| Compound | Case | Method | Remark | Forward intrinsic coercive field (maximum-slope estimate from the switching path) [MV/cm] | Homogeneous-switching coercive field from the path's steepest slope, backward [MV/cm] |
|---|---|---|---|---|---|
| polar orthorhombic (Pca21) HfO2 with Sn on 12.5% of the cation sites | stress-free, one quasi-random Hf28Sn4O64 cell, uniform polarization reversal with the polar and spacer layers swapping roles | DFT (LDA) | the same calculation in r2SCAN+rVV10 missed its lab check; real films switch at far lower fields | 15.5 | 15.1 |